First-principles data

Within r2SCAN, Fe1 P8 W1 (P-31c) is found to have a (ρλ)_max (worst transport axis) of 84.2 ×10⁻¹⁶ Ω m².